Computed values

Formula	Space group	Case	experiment	Theory	Remark	Result
PdAu₂(101̄1) surface	R3̄m, No. 166	thickness t = 3.7 Å	-	r2SCAN	-	near-Fermi-level density of states (DOS, window half-width ≈ 0.2 eV) 0.615 states/eV per atom
Mg₈O₂AsS₅	Cc, No. 9	intermediate pair	-	PBEsol+D3	doubtful: it includes the strain energy of another functional's geometry	pairwise interaction energy ΔE_int (positive = repulsive) -0.135 eV
U₂SbN₂(101) surface	I4/mmm, No. 139	thickness t = 3.6 Å	-	PBEsol	-	specific surface energy 1.40 J/m2
ZrFe₂OsB₂	Cmmm, No. 65	-	-	r2SCAN	-	net spin moment 0.62 μ_B/atom
FeF₂(110) surface	C2/m, No. 12	thickness t = 9.2 Å	-	r2SCAN	not the ground state	net spin moment 1.33 μ_B/atom
LuLaO2	R-3m	(11-20) surface, 10.1 Å film	-	SG4	doubtful: it includes the strain energy of another functional's geometry	specific surface energy 1.49 J/m2
RbNbCl₆(112̄0) surface	R3̄, No. 148	thickness t = 14.1 Å	-	LDA	doubtful: it includes the strain energy of another functional's geometry	specific surface energy 0.08 J/m2
Ag₂PdSn(112̄0) surface	P6̄m2, No. 187	thickness t = 4.5 Å	-	HLE17	-	theoretical electronic band gap 0.00 eV
Mg₂Mo₃O₈	P6₃mc, No. 186	copper substitutional on magnesium (6-fold site), site fraction 1/4	-	PBEsol	doubtful: a label or description may not fit the structure that was computed	near-Fermi-level density of states (DOS, window half-width ≈ 0.4 eV) 0.292 states/eV per atom
thortveitite-type In₂Si₂O₇	-	mercury substitutional on indium, site fraction 1/6	-	HSE06	-	energy of substitution 5.44 eV
NbRh	P4/mmm, No. 123	-	band gap = 0 eV (L1_0, a metal, no gap)	HSE06	-	theoretical electronic band gap 0.00 eV
FeB-type ZrSi(110) surface	-	thickness t = 5.0 Å	-	LDA	-	work function 4.35 eV
YLuZn2P2O2	P2/m	-	-	r2SCAN	-	E_f -2.08 eV atom⁻¹
Rb₂WClI₃Br₂	Cm, No. 8	-	-	HSE06	doubtful: it includes the strain energy of another functional's geometry	mixing enthalpy with respect to I4mm Rb₂WClBr₅ and I4mm Rb₂WClI₅ -11.55 meV/atom
Rh₅Sn₇	I4mm, No. 107	neutral tin antisite on the rhodium site (10-fold site), 36-site supercell, μ_Sn at the Sn-rich limit	-	LDA	doubtful: it includes the strain energy of another functional's geometry	formation enthalpy 0.22 eV
Ga₅P₃Se₃	Pm, No. 6	tellurium substitutional on selenium (2-fold site), site fraction 1/9	-	r2SCAN	-	energy of substitution 0.71 eV